Simulation summary

r2SCAN+rVV10 run on CsBaTi5NbBi4Sb4 (space group Fmm2) finished: D_calc = 7.62 g/cm^3, E_coh per atom = 4.04 eV atom⁻¹, DOS at E_F = 0.357 per eV per atom
r2SCAN+U run on Ca3Mn2Si4O14 (space group C2/c) finished: D_calc = 3.46 g/cm^3, formation energy with respect to competing phases = 7 meV/atom
r2SCAN+rVV10 run on Na7Cu2Ag2TlAs4 (space group P1) finished: D_calc = 4.82 g/cm^3, formation energy with respect to competing phases = 25 meV/atom, E_coh per atom = 2.70 eV atom⁻¹
r2SCAN+rVV10 run on LuBiS3 (space group P2_13) finished: D_calc = 6.25 g/cm^3, formation energy with respect to competing phases = 70 meV/atom, E_coh per atom = 4.57 eV atom⁻¹